Simulation summary

| Crystal | Symmetry | Method | Worst-axis resistivity scaling figure of merit ρ_0 × λ [×10⁻¹⁶ Ω m²] |
|---|---|---|---|
| SrCaGaSi | Amm2 | r2SCAN | 156 |
| Sr2Zn2Bi3 | Cmcm | r2SCAN+rVV10 | 294 |
| Pd2Au5Zn5 | No. 12 | r2SCAN | 12.4 |
| SrPt3Ge | No. 63 | r2SCAN | 45.1 |